ruthenium oxide [P4_2/mnm], one C atom captured by the O monovacancy, C coordinated by 3 Ru, vacancy formation energy included, C from CH4 releasing H2, removed O referenced to elemental O by PBEsol on rescaled r2SCAN geometries (remark: not checked against measurements; run without spin, though r2SCAN would give the crystal moments) -> solution energy (without zero-point energy) 5.16 eV, solution energy (with zero-point energy from r2SCAN) 4.61 eV